[r2SCAN] tetragonal Sc2Rh4ZnAl intermetallic (P4/mmm, no. 123): plasma frequency = 4.61 eV, rms Fermi velocity = 6.19 ×10⁵ m/s, resistivity times mean free path = 14.9 ×10⁻¹⁶ Ω m², lowest plasma frequency = 4.59 eV, highest plasma frequency = 4.66 eV, resistivity times mean free path along best axis = 14.5 ×10⁻¹⁶ Ω m²
[r2SCAN+rVV10 shifted to the HSE06 gap] C11H10Cl2N2O4 (P-1): refractive index at long wavelengths = 1.81, electronic permittivity = 3.29, refractive index at 589 nm = 1.91, birefringence at long wavelengths = 0.561, birefringence at 589 nm = 0.740, onset of direct absorption at 1 per μm = 3.25 eV
[r2SCAN] rhombohedral Sc2AsSe (R3m, no. 160): shear modulus = 54.0 GPa, Young's modulus = 134 GPa, Poisson ratio = 0.24, density = 4.87 g/cm³, hydrostatic bulk modulus = 86.2 GPa, universal anisotropy index = 0.17
[r2SCAN] orthorhombic Pr2Ni7P4 (praseodymium nickel phosphide) (Pmn21, no. 31): interband ε2 (3 eV) = 9.9, interband ε2 (5 eV) = 7.9